PBEsol+D3 predicts that the (110) surface of rock-salt BaSe (Fm-3m) (11.6 Å film) has an ionisation energy of 3.75 eV. When BaSe (cubic, Fm-3m) is measured, the ionisation energy is 4.7 eV (298 K, photoelectric threshold).